| compound | symmetry | theory | result |
|---|---|---|---|
| C5H5N9O6 | P-1, no. 2 | r2SCAN+rVV10 | number of 2p electrons per nitrogen atom in filled states 2.9; occupied N 2p band center relative to the valence band maximum -5.14 eV |
| Zr6C2NS3 | C2/m, no. 12 | DFT-r2SCAN | number of 4d electrons per zirconium atom in filled states 2.8; occupied Zr 4d band center relative to the Fermi level -3.63 eV; number of 2p electrons per carbon atom in filled states 3.3; occupied C 2p band center relative to the Fermi level -3.85 eV; number of 2p electrons per nitrogen atom in filled states 4.1; occupied N 2p band center relative to the Fermi level -5.26 eV |
| Tl2PuGeTe4 | P2/m, no. 10 | r2SCAN+rVV10 | number of 4s electrons per germanium atom in filled states 1.9; occupied Ge 4s band center relative to the Fermi level -6.81 eV; number of 4p electrons per germanium atom in filled states 2.0; number of 5s electrons per tellurium atom in filled states 1.7; occupied Te 5s band center relative to the Fermi level -10.71 eV; number of 5p electrons per tellurium atom in filled states 4.2 |
| Y2MgRh5Si2 | P4/mbm, no. 127 | DFT-r2SCAN | number of 4d electrons per yttrium atom in filled states 2.0; occupied Y 4d band center relative to the Fermi level -2.98 eV; number of 4d electrons per rhodium atom in filled states 8.5; occupied Rh 4d band center relative to the Fermi level -2.85 eV; number of 3p electrons per silicon atom in filled states 2.7; occupied Si 3p band center relative to the Fermi level -4.45 eV |
| Cs2Pt3USe6 | Fmmm, no. 69 | r2SCAN+rVV10 | number of 5p electrons per cesium atom in filled states 6.0; occupied Cs 5p band center relative to the valence band maximum -8.80 eV; number of 5d electrons per platinum atom in filled states 8.7; occupied Pt 5d band center relative to the valence band maximum -2.97 eV; number of 6d electrons per uranium atom in filled states 2.5; number of 5f electrons per uranium atom in filled states 2.9 |
| MnSbO4 | Cmmm, no. 65 | r2SCAN+U | number of 3d electrons per manganese atom in filled states 4.9; occupied Mn 3d band center relative to the valence band maximum -3.37 eV; number of 5s electrons per antimony atom in filled states 0.7; occupied Sb 5s band center relative to the valence band maximum -8.80 eV; number of 5p electrons per antimony atom in filled states 1.0; occupied Sb 5p band center relative to the valence band maximum -5.34 eV |
| Ta3InC | Cmcm | DFT-r2SCAN | number of 5d electrons per tantalum atom in filled states 3.9; occupied Ta 5d band center relative to the Fermi level -2.87 eV; number of 5s electrons per indium atom in filled states 1.1; occupied In 5s band center relative to the Fermi level -7.01 eV; number of 5p electrons per indium atom in filled states 2.4; occupied In 5p band center relative to the Fermi level -3.49 eV |
| K2CuCl2F2 | Cmce, no. 64 | r2SCAN+U | number of 2p electrons per fluorine atom in filled states 5.8; occupied F 2p band center relative to the valence band maximum -2.65 eV |
| Ba2CaWN4 | Fddd | DFT-r2SCAN | number of 5p electrons per barium atom in filled states 5.9; occupied Ba 5p band center relative to the valence band maximum -12.28 eV; number of 5d electrons per tungsten atom in filled states 3.8; occupied W 5d band center relative to the valence band maximum -3.26 eV; number of 2p electrons per nitrogen atom in filled states 4.4; occupied N 2p band center relative to the valence band maximum -1.87 eV |
| La4PdSi3 | Pmm2, no. 25 | DFT-r2SCAN | number of 5d electrons per lanthanum atom in filled states 2.2; occupied La 5d band center relative to the Fermi level -1.84 eV; number of 4f electrons per lanthanum atom in filled states 0.1; occupied La 4f band center relative to the Fermi level -1.55 eV; number of 4d electrons per palladium atom in filled states 9.2; occupied Pd 4d band center relative to the Fermi level -3.42 eV |
| Ca3MnGa3Ge2 | P-62m, no. 189 | DFT-r2SCAN | number of 4s electrons per germanium atom in filled states 1.5; occupied Ge 4s band center relative to the Fermi level -8.17 eV; number of 4p electrons per germanium atom in filled states 3.5; occupied Ge 4p band center relative to the Fermi level -2.04 eV |
| SrSeS2 | C2/c, no. 15 | r2SCAN+rVV10 | number of 4p electrons per selenium atom in filled states 4.0; number of 3p electrons per sulfur atom in filled states 4.8; occupied S 3p band center relative to the valence band maximum -2.72 eV |